At the N12 level, the trigonal Sr2Ag2PBi(11-20) surface (P3m1) (film thickness 9.3 Å) (remark: doubtful: it includes the strain energy of another functional's geometry) shows a surface energy of 0.43 J/m2.
At the r²SCAN level, the rhombohedral V2RhC(11-20) surface (R3m) (film thickness 4.3 Å) shows a surface energy of 2.93 J/m2.
At the GGA-PBEsol level, the monoclinic Ta2S3(110) surface (P21/m) (film thickness 8.6 Å) shows a surface energy of 1.73 J/m2.
According to r²SCAN, the trigonal CsHgBiF6(11-20) surface (P312) (film thickness 9.4 Å) has a surface energy of 0.19 J/m2.
According to HSE, the orthorhombic Cs2PdTe2(100) surface (Immm) (film thickness 8.1 Å) (remark: doubtful: it includes the strain energy of another functional's geometry) has a surface energy of 0.41 J/m2.
At the r2SCAN+rVV10 level, the NiAs-type BaO(11-20) surface (P63/mmc) (film thickness 15.0 Å) shows a surface energy of 0.85 J/m2.
At the GGA-PBEsol level, the orthorhombic Y3GaSe2(010) surface (Immm) (film thickness 8.6 Å) shows a surface energy of 0.79 J/m2.
According to EAM (force field), the rhombohedral Fe3Ni5(11-20) surface (R3m) (film thickness 3.7 Å) has a surface energy of 1.90 J/m2.
In experiments on V (bcc, Im-3m), the mean surface energy is 2.5 J/m². At the CHGNet 0.3.0 (machine-learned potential) level, the cubic V(001) surface (Pm-3n) (film thickness 6.5 Å) shows a surface energy of 2.21 J/m2.
According to r²SCAN, the (001) surface of MnPt3Cu (Cmcm) (7.7 Å film) (remark: not the ground state) has a surface energy of 2.01 J/m2.
At the DFT-LDA level, the tetragonal Mg3Y2Sc(110) surface (P4/mmm) (film thickness 5.2 Å) (remark: doubtful: it includes the strain energy of another functional's geometry) shows a surface energy of 1.10 J/m2.
According to TM, the cubic CaWF6(001) surface (Fm-3m) (film thickness 12.6 Å) (remark: doubtful: it includes the strain energy of another functional's geometry) has a surface energy of 0.32 J/m2.
According to r²SCAN, the (110) surface of Ta8Ni (I4/mmm) (20.2 Å film) has a surface energy of 2.78 J/m2.
At the GGA-PBEsol level, the tetragonal SmScSi(100) surface (I4/mmm) (film thickness 8.5 Å) shows a surface energy of 1.16 J/m2.
According to HSE, the (10-10) surface of LaY2ScIn4 (R-3m) (7.6 Å film) (remark: doubtful: it includes the strain energy of another functional's geometry) has a surface energy of 0.97 J/m2.
According to GGA-PBEsol, the hexagonal MnSn(10-11) surface (P6/mmm) (film thickness 10.6 Å) has a surface energy of 1.61 J/m2.
At the HSE level, the tetragonal Pt2CuGa(100) surface (I4/mmm) (film thickness 9.9 Å) (remark: doubtful: it includes the strain energy of another functional's geometry) shows a surface energy of 1.76 J/m2.
At the r2SCAN+SOC level, the tetragonal WMo(100) surface (P4/nmm) (film thickness 11.1 Å) shows a surface energy of 3.29 J/m2.
According to r2SCAN+SOC, the rhombohedral RbErO2(11-20) surface (R-3m) (film thickness 3.4 Å) (remark: doubtful: it includes the strain energy of another functional's geometry) has a surface energy of 0.51 J/m2.
At the HSE level, the orthorhombic MnIr5(010) surface (Cmmm) (film thickness 5.7 Å) (remark: doubtful: it includes the strain energy of another functional's geometry) shows a surface energy of 3.14 J/m2.
According to PET-OMat-S (machine-learned potential), the (11-20) surface of Fe4Ni3 (R3m) (6.2 Å film) has a surface energy of 2.37 J/m2.
According to HSE, the orthorhombic KPbF2Br(100) surface (Cmcm) (film thickness 8.9 Å) has a surface energy of 0.28 J/m2.
According to r2SCAN+SOC, the tetragonal PdAuSn(110) surface (I4mm) (film thickness 7.5 Å) (remark: doubtful: it includes the strain energy of another functional's geometry) has a surface energy of 0.60 J/m2.
According to CHGNet 0.3.0 (machine-learned potential), the (100) surface of Cs2IrCl4Br2 (I4/mmm) (7.4 Å film) has a surface energy of 0.07 J/m2.